First-principles data

formula	space group	system	method	²⁷Al C$_{Q}$ [MHz]	spin density integrated over the atom's Voronoi cell [electrons]
theta-Al$_{2}$O$_{3}$	C2/m	Mg on the Al site adjacent to Hf on the Al site, charge -1, spin 1/2, on the Al site with 6 O at a mean 1.93 Å and the Al site with 6 O at a mean 1.93 Å, about C1 symmetry, nucleus: Al with 4 O at 1.75 to 1.79 Å, 3.0 Å from the atom with the most spin	DD-PBE0 on HSE06 geometries	-5.40	0.094
2H-AlN	-	Ti on the Al site adjacent to Hf on the Al site, charge 0, spin 1, about C1 symmetry, nucleus: Al with 4 N at 1.86 to 1.91 Å, 3.2 Å from the atom with the most spin	PBEsol on HSE06 geometries	2.90	0.010